Simulation summary

Task: estimate the r2SCAN with spin-orbit coupling, by independent particles and with the shift to HSE06's gap result for Cs4Ni2Te5S in P1 (gap: HSE06, wavelength: 589, thickness: 500) (remark: rough).
Answer: optical absorption coefficient at 589 nm including spin-orbit coupling 8.65 per μm